First-principles data

hydroxyl-covered monoclinic ZrO2(-111) with a bridging OH density of 4.5 × 10¹⁴ cm⁻², surface Zr atom (bonded to 6 O, and to N of the adsorbate; 1.6 Å below the adsorbate-free surface's top heavy atom) beside intact adsorbed SiH2(NHtBu)2, θ = 0.75 nm⁻² by r2SCAN ΔSCF on r2SCAN+rVV10 geometries (remark: its lab check passed, but had no case like this; its calibration, in a metal, may not carry over; a bond of the surface opens; less sure for a transition metal in a compound) => E_B(Zr 3d5/2) (adsorbate-free surface E_vac = 0, calibrated to one experimental line) 185.91 eV